First-principles data

- 24R-silicon carbide, +0.5% isotropic strain within the (0001) plane: DFT-PBEsol effective mass of electrons 0.44 m_0; vs experimental value: unstrained SiC (phase not stated): electron mass 0.6 m_e (mean value)
- monoclinic Bi₄IO₄P (C2/m, #12): DFT-PBEsol volume 19 Å^3/atom
- rhombohedral CPbSnTa (R3m, #160): DFT (LDA) (remark: doubtful: it includes the strain energy of another functional's geometry) E_f 0.4 eV atom⁻¹
- Sc6InAlN8 (Pmmm), +1.5% uniaxial strain along [100], other dimensions held: DFT-PBE effective mass of electrons 0.28 m_0